4H-CSi, N incorporated on the C sublattice, most stable geometry for each charge state / HSE06 hybrid DFT (remark: not checked against measurements) / min eig(Pij), elastic dipole tensor, q = +1, EF − E_VBM = 0 (positive for expansion) -7.3 eV / intermediate principal value of the elastic dipole tensor (positive = expansive) for charge state +1, Fermi level at the VBM -2.4 eV / maximum principal elastic dipole, charge +1, EF − E_VBM = 0 (positive for expansion) -2.4 eV
CH3C(CH2)OH adsorbed on Ir(211) / r2SCAN+rVV10//rev-vdW-DF2 (remark: the same calculation in rev-vdW-DF2 missed its lab check) / adsorption energy, with more negative values meaning stronger binding -2.47 eV / formation energy relative to CH₄(g), H₂O(g) and H₂(g) 1.25 eV
amorphous In-Ga-Zn oxide (In:Ga:Zn = 3:1:2), O atom (neighbours Zn at 2.04 Å (which has 4 O), In at 2.07 Å (6 O), In at 2.24 Å (5 O), In at 2.29 Å (5 O); 2.71 Å from the defect) at an O vacancy (charge 0; the missing O was bonded to 3 In; nearest metals In at 1.3 Å, In at 1.9 Å, In at 2.6 Å, In at 3.6 Å and Zn at 3.8 Å) / LAK ΔSCF on r2SCAN geometries (remark: not checked against measurements; a learned potential made the glass) / O 1s binding energy relative to the average for oxygen in the defect-free film -0.24 eV
elementary step HF_ad → F_ad + H_ad on the Ru(0001) surface in the presence of 3.9 coadsorbed CO per nm², 1.02 nm² surface supercell / harmonic transition-state theory on r2SCAN+rVV10//rev-vdW-DF2 (remark: the same calculation in rev-vdW-DF2 missed its lab check on clean surfaces' barriers; any barrier to entering the layer is left out) / log10 γ (reaction probability per gas-phase collision with the surface, no blocking by the layer, 300 °C) -1.3